DFT results

## orthorhombic Hf₃B₄ (space group #71)
r²SCAN results
magnetic moment: 0.00 μ_B/atom

## laffittite (AgHgAsS₃), carriers: holes, per-atom: 0.05
r²SCAN results
r2SCAN Tc for p-type doping of 0.05 holes per atom: 8.2 K
superconducting critical temperature Tc at a hole doping of 0.05 per atom (anisotropic theory, r2SCAN): 8.5 K
EPC constant λ at a p-type doping level of 0.05 holes/atom (r2SCAN): 2.05
ω_log (r2SCAN, 0.05 holes/atom): 4.1 meV

## orthorhombic TaAl(110) slab (space group #65)
r²SCAN results
surface energy per unit area: 2.46 J/m2

## orthorhombic Pt₂Al (space group #51)
G0W0@r2SCAN results
τe at 2 eV (G₀W₀): 11.5 fs
G₀W₀ IMFP for 2 eV electrons: 9.0 nm
G₀W₀ IMFP for 5 eV electrons: 2.66 nm
hot-hole lifetime at 2 eV (G0W0): 8.7 fs
hole λ_inel (2 eV, G₀W₀): 1.6 nm

## tetragonal ScTi₂Cu₄ (space group #139)
r²SCAN results
bulk modulus: 131 GPa

## monoclinic Rb₆KO (space group #15)
r²SCAN results
λ⟨ω²⟩ (r2SCAN): 14 meV²
logarithmic average phonon frequency ω_log in r2SCAN: 5.1 meV

## ZnCrO4 (space group Cmcm)
HSE06 with spin-orbit coupling results
difference between the direct and fundamental band gaps (HSE06+SOC): 0.00 eV
Eg(HSE06) − Eg(HSE06+SOC): 0.00 eV

## CsCl-type LaAg
r²SCAN results
enthalpy of formation: -0.26 eV per atom

## tetragonal MgRuSn₄ (space group #140)
PBEsol results
magnetic moment: 0.00 μ_B/atom

## Nb2O2(Se2O5)(SeO3)2 (space group Pc)
r²SCAN results
calculated min. direct gap: 3.03 eV

## tetragonal Sc₃SnO (space group #127)
r²SCAN results
average volume per atom: 17.6 Å³ per atom

## rhombohedral SrZr₃N₄(0001) slab (space group #166)
r²SCAN results
E_vac − EF: 3.15 eV